DFT results

Compound  Space group  Case  Method  Remark  Result
H at an interstitial site in amorphous In-Ga oxide (In:Ga = 1:2 at. ratio)  -  -  HSE06 (relaxed in HSE06)  a learned potential made the glass; not checked against measurements; in r2SCAN it would probably ionise first at some sites; a larger cell would probably lower r2SCAN's barrier at most sites  standard deviation over sites of the lowest single-hop barrier, charge -1, from H on metal to a hydroxyl 0.48 eV
surface reaction Mo(NH3)Br4(ads) → Mo(HBr)(NH2)Br3(ads) on Mo/N-terminated β-Mo2N(001)  -  -  harmonic transition-state theory on RPBE//rev-vdW-DF2  -  lg(k_fwd/s⁻¹) at 200 °C -1.6; lg(k_fwd/s⁻¹) at 300 °C 0.8; lg(k_fwd/s⁻¹) at 400 °C 2.4; log₁₀ of the backward rate constant kb (s⁻¹) at 300 °C 10.3
low-density amorphous InGaZnO4 (5.53 g/cm³)  -  O atom (bonded to 1 Ga and 2 Zn; 2.97 Å from the defect) at an O vacancy holding two H (charge 0; as two H on metals; the missing O was bonded to 2 In and 2 Zn; nearest metals In at 2.0 Å, Zn at 2.2 Å, In at 2.3 Å, Zn at 2.5 Å and Zn at 3.5 Å)  LAK on r2SCAN geometries  such values missed their lab check; a learned potential made the glass  ¹⁷O C_Q 3.39 MHz
an isolated pair of neutral Cr and Ba atoms  -  lowest electronic state found, classical scattering by the repulsive part of the potential, by centre-of-mass energy  scalar-relativistic r2SCAN  not checked against measurements  momentum transfer cross-section σmt at a collision energy of 100 eV 4.44 Å²; momentum transfer cross-section σmt at a collision energy of 300 eV 2.78 Å²; momentum transfer cross-section σmt at a collision energy of 1000 eV 1.49 Å²; momentum transfer cross-section σmt at a collision energy of 3000 eV 0.783 Å²
Si–O bond cleavage in Si(OSiH3)2F-OSiH3 (SiO2 cluster model) by two HF molecules in aqueous solution  -  3 additional explicit water molecules, 1 M preassociated etchant, associative pathway  ωB97M-V/SMD//B3LYP-D4  this method missed its lab check  Gibbs free energy barrier at 25 °C (largest rise from the reactants or any preceding minimum) 57.7 kJ/mol; log10 k (Eyring, per bond, k in s⁻¹, 25 °C, 1 M preassociated etchant) 2.7
Ru(0001)-(2×2) with 0.25 ML of O in hcp sites  -  F atom (bonded to Mo; one of 3 alike) of intact adsorbed MoF6, surface concentration Γ = 0.99 nm⁻²  r2SCAN ΔSCF on r2SCAN+rVV10 geometries  its lab check passed, but had no case like this; partly dissociated, with a bond stretched by over 18%  F 1s binding energy (referenced to the Fermi level, calibrated to one measured line) 683.20 eV
amorphous phase of In-Ga-Zn-O with 1:4:1 cation stoichiometry  -  O atom (bonded to 1 In and 2 Ga; 2.44 Å from the defect) at interstitial H (charge +1; as a hydroxyl; nearest metals Ga at 2.5 Å, Zn at 2.5 Å, In at 3.0 Å, Ga at 3.4 Å and In at 3.4 Å)  LAK on r2SCAN geometries  such values missed their lab check; a learned potential made the glass  ¹⁷O C_Q 4.79 MHz
Heusler Ga2RhLi  -  structure optimized with r2SCAN  GGA-PBEsol  -  ballistic conductance per unit area across the (001) plane 0.960 ×10¹⁵ S/m²; ballistic conductance per unit area across the (110) plane 0.914 ×10¹⁵ S/m²; ballistic conductance per unit area across the (111) plane 0.946 ×10¹⁵ S/m²
acetylacetone (enol) adsorbed on amorphous Si2N2O with 1.7 NH2, 3.4 OH and 3.4 NH per nm²  -  adsorbed without dissociation, 0.85/nm²  rev-vdW-DF2//r2SCAN+rVV10  not checked against measurements; one small patch, and a learned potential made the glass; the surface is metastable, as it has a lower form  E_ads (negative for stable adsorption) -0.74 eV
Y-doped CaTiO3 perovskite with 1 Y on Ti sites and 1 interstitial hydrogen per 8 f.u.  -  zero-stress geometry in P1, lowest-energy atomic arrangement found, axes chosen so that apc ≤ bpc ≤ cpc  r2SCAN+rVV10  not checked against measurements  lattice parameter a 3.843 Å; cell parameter along the b axis 3.877 Å; cell parameter along the c axis 3.895 Å; V/f.u. 57.99 Å3; average bond angle at the anions bridging octahedra 150.3 deg; largest cell-angle deviation Δθ_max from 90° 1.7 deg
gas-phase electron-impact dissociative ionization CF3CH2I + e⁻ → CH2I⁺ + CF3 + 2e⁻  -  parent molecule: 1,1,1-trifluoro-2-iodoethane  r2SCAN-D4//ωB97X-D3(BJ)  -  Eth (thermochemical, 0 K) 12.27 eV
Co  P6_3/mmc, No. 194  constant hydrostatic P = 4 GPa, tension ∥ [2-1-10], other σij relaxed, σ and ε referenced to the state under P alone  GGA-PBEsol  -  [0001] lateral strain at a longitudinal tensile strain of 10% -2.0 %